Simulation summary

We ran RPBE//r2SCAN+rVV10 on the reaction Hf* + 4 F* + 3 Hdmae(g) → Hf vacancy + HfF(dmae)3(g) + 3 HF(g) (dmae = 2-dimethylaminoethoxide) at a top Hf atom (originally bonded to 6 F; already out on the surface, 6.3 Å from its lattice site) on fluorinated monoclinic HfO₂(1̄11) surface at a F coverage of 18.3 nm⁻² (with surface reconstruction, 1.31 nm² surface cell) (remark: r2SCAN+rVV10 missed its lab check on which materials etch; the surface has many rebuilt forms, and lower ones may exist; the surface is metastable, as it has a lower form) and found that its overall energy of reaction per atom etched is 2.52 eV.

We ran RPBE//r2SCAN+rVV10 on the etch reaction GaF3(s) + Hdmae(g) → GaF2(dmae)(g) + HF(g) (dmae = 2-dimethylaminoethoxide) of GaF₃ bulk phase (space group R-3c) (remark: only r2SCAN+rVV10 has a lab check's verdict) and found that its overall energy of reaction per atom etched is 0.50 eV.

We ran r2SCAN+rVV10 on the reaction Al* + 3 F* + 3 H2(g) → Al vacancy + AlH3(g) + 3 HF(g) at a top Al atom (originally bonded to 6 F) on α-AlF3(01-12) at its sixfold site (1.92 nm² cell) (remark: this method missed its lab check on which materials etch) and found that its overall energy of reaction per atom etched is 11.10 eV.

When the reaction Sn* + 4 F* + CH3SH(g) → Sn vacancy + SnF3(SCH3)(g) + HF(g) at a top Sn atom (originally bonded to 6 F) on SnF₄(001) (in-plane supercell area: 1.65 nm2) is calculated with ωB97M-V//r2SCAN+rVV10 (remark: r2SCAN+rVV10 missed its lab check on which materials etch), the overall energy of reaction per atom etched is 3.94 eV.

When the reaction Cu* + Cl* + Hacac(g) → Cu vacancy + Cu(acac)(g) + HCl(g) at a top Cu atom (originally bonded to 3 Cl) on CuCl(110) (in-plane supercell area: 1.60 nm2) is calculated with HSE06-D3(BJ)//r2SCAN+rVV10 (remark: r2SCAN+rVV10 missed its lab check on which materials etch; the whole slab distorted, so it may not be the real surface), the overall energy of reaction per atom etched is 3.25 eV.

When the reaction Cd* + 2 F* + 2 Si(CH3)3(OCH3)(g) → Cd vacancy + Cd(OCH3)2(g) + 2 SiF(CH3)3(g) at a top Cd atom (originally bonded to 7 F) on CdF₂(111) (in-plane supercell area: 1.50 nm2) is calculated with HSE06-D3(BJ)//r2SCAN+rVV10 (remark: r2SCAN+rVV10 missed its lab check on which materials etch), the overall energy of reaction per atom etched is 4.01 eV.

We ran rev-vdW-DF2//r2SCAN+rVV10 on the reaction Co* + Hhfac(g) → Co(hfac)(g) + 0.5 H2(g) at the added Co atom (originally bonded to 3 Co) on Co(0001) with one atom added on the surface (in-plane supercell area: 1.31 nm2) (remark: not checked against measurements) and found that its overall energy of reaction per atom etched is 1.79 eV.

When the etch reaction SrF2(s) + 2 HNMe2(g) → Sr(NMe2)2(g) + 2 HF(g) of SrF₂ bulk phase (space group Fm-3m) is calculated with r2SCAN+rVV10, the overall energy of reaction per atom etched is 8.02 eV.

When the reaction Hf* + 4 Cl* + 2 CF3COOH(g) → Hf vacancy + HfCl2(CF3COO)2(g) + 2 HCl(g) at a top Hf atom (originally bonded to 4 O and 3 Cl) on chlorinated (1̄11)-oriented slab of monoclinic HfO₂ with 9.2 × 10¹⁴ chlorine atoms per cm² (in-plane supercell area: 1.31 nm2) is calculated with r2SCAN+rVV10 (remark: this method missed its lab check on which materials etch; includes the strain of a crowded layer; may include a rearrangement of the surface), the overall energy of reaction per atom etched is 1.58 eV.

When the etch reaction MgCl2(s) + 2 CH3SH(g) → Mg(SCH3)2(g) + 2 HCl(g) of MgCl₂ bulk phase (space group R-3m) is calculated with RPBE//r2SCAN+rVV10 (remark: only r2SCAN+rVV10 has a lab check's verdict), the overall energy of reaction per atom etched is 3.23 eV.

We ran rev-vdW-DF2//r2SCAN+rVV10 on the reaction Hf* + 4 F* + HCOOH(g) → Hf vacancy + HfF3(HCOO)(g) + HF(g) at a top Hf atom (originally bonded to 6 F) on a-HfOF₂ (in-plane supercell area: 1.39 nm2) (remark: r2SCAN+rVV10 missed its lab check on which materials etch; one site of one small amorphous model) and found that its overall energy of reaction per atom etched is 2.51 eV.

We ran HSE06-D3(BJ)//r2SCAN+rVV10 on the reaction Pb* + 2 F* + 2 HI(g) → Pb vacancy + PbI2(g) + 2 HF(g) at a top Pb atom (originally bonded to 7 F) on β-PbF2(111) (1.35 nm² cell) (remark: r2SCAN+rVV10 missed its lab check on which materials etch; may include a rearrangement of the surface; the vacancy's form may be peculiar to r2SCAN+rVV10) and found that its overall energy of reaction per atom etched is 1.52 eV.

We ran r2SCAN+rVV10 on the reaction Zr* + 4 F* + DME(g) → Zr vacancy + ZrF4(DME)(g) (DME = 1,2-dimethoxyethane) at a top Zr atom (originally bonded to 6 F) on (100) crystal plane of beta-phase ZrF₄, as a surface (in-plane supercell area: 1.54 nm2) (remark: not checked against measurements) and found that its overall energy of reaction per atom etched is 2.02 eV.

We ran RPBE//r2SCAN+rVV10 on the reaction La* + 3 Cl* + H2O(g) → La vacancy + LaCl2(OH)(g) + HCl(g) at a top La atom (originally bonded to 8 Cl) on LaCl₃(101̄0) (in-plane supercell area: 1.96 nm2) (remark: r2SCAN+rVV10 missed its lab check on which materials etch) and found that its overall energy of reaction per atom etched is 2.71 eV.

When the etch reaction InF3(s) + 2 N2H4(g) → InF3(N2H4)2(g) of InF₃ bulk phase (space group R-3c) is calculated with HSE06-D3(BJ)//r2SCAN+rVV10 (remark: only r2SCAN+rVV10 has a lab check's verdict), the overall energy of reaction per atom etched is 0.59 eV.

We ran r2SCAN+rVV10 on the reaction Co* + 2 Cl* + HI(g) → CoClI(g) + HCl(g) at the added Co atom (originally bonded to 4 Cl) on CoCl₂(101̄4) with a single CoCl₂ unit added (in-plane supercell area: 1.49 nm2) (remark: this method missed its lab check on which materials etch) and found that its overall energy of reaction per atom etched is 1.23 eV.

We ran HSE06-D3(BJ)//r2SCAN+rVV10 on the reaction Fe* + 3 F* + SiCl4(g) → Fe vacancy + FeF2Cl(g) + SiFCl3(g) at a top Fe atom (originally bonded to 5 F) on FeF₃(011̄2), fivefold site (in-plane supercell area: 1.33 nm2) (remark: r2SCAN+rVV10 missed its lab check on which materials etch) and found that its overall energy of reaction per atom etched is 3.62 eV.

We ran HSE06-D3(BJ)//r2SCAN+rVV10 on the reaction Ca* + 2 F* + 2 H2(g) → Ca vacancy + CaH2(g) + 2 HF(g) at a top Ca atom (originally bonded to 7 F) on CaF2(111) (1.52 nm² cell) (remark: r2SCAN+rVV10 missed its lab check on which materials etch) and found that its overall energy of reaction per atom etched is 10.77 eV.

We ran r2SCAN+rVV10 on the reaction Sn* + 4 F* + NH3(g) → Sn vacancy + SnF4(NH3)(g) at a top Sn atom (originally bonded to 5 O and 1 F) on fluorinated rutile SnO₂(110) (9.3 F/nm²) (in-plane supercell area: 1.29 nm2) (remark: not checked against measurements; sensitive to the slab's thickness) and found that its overall energy of reaction per atom etched is 4.58 eV.

When the reaction Hf* + 4 F* + SiH4(g) → Hf vacancy + HfHF3(g) + SiH3F(g) at a top Hf atom (originally bonded to 6 F) on HfF₄(1̄11) (in-plane supercell area: 1.78 nm2) is calculated with rev-vdW-DF2//r2SCAN+rVV10 (remark: r2SCAN+rVV10 missed its lab check on which materials etch), the overall energy of reaction per atom etched is 3.33 eV.

We ran r2SCAN+rVV10 on the reaction Zr* + 4 F* + 3 H2(g) → Zr vacancy + ZrH3F(g) + 3 HF(g) at a top Zr atom (originally bonded to 6 F) on (1̄11) crystal plane of beta-phase ZrF₄, as a surface (in-plane supercell area: 1.80 nm2) (remark: this method missed its lab check on which materials etch) and found that its overall energy of reaction per atom etched is 9.85 eV.

We ran ωB97M-V//r2SCAN+rVV10 on the reaction Ni* + 2 Cl* + 2 NMe3(g) → NiCl2(NMe3)2(g) at the added Ni atom (originally bonded to 4 Cl) on NiCl₂(101̄4) with a single NiCl₂ unit added (in-plane supercell area: 1.44 nm2) (remark: not checked against measurements) and found that its overall energy of reaction per atom etched is -1.23 eV.